Computed values

Within Boltzmann equation in the hybrid HSE06, monoclinic Os3As2S4 (space group P21/c) (temperature: 300) is found to have a mean lattice thermal conductivity at 300 K by the Boltzmann equation in HSE06 of 29.74 W/(m K), a lattice thermal conductivity in its worst direction at 300 K by the Boltzmann equation in HSE06 of 27.19 W/(m K), a ratio of the best direction's lattice thermal conductivity to the worst's at 300 K by the Boltzmann equation in HSE06 of 1.16, a mean width of the phonons, as a share of their frequency, at 300 K by the Boltzmann equation in HSE06 of 0.30 % and a share of the lattice thermal conductivity that is tunnelling between modes at 300 K by the Boltzmann equation in HSE06 of 0.47 %.
Within DFT (r2SCAN), tetragonal CaAg2GeS4 (space group I-42m) is found to have a net moment of 0.00 μB per atom.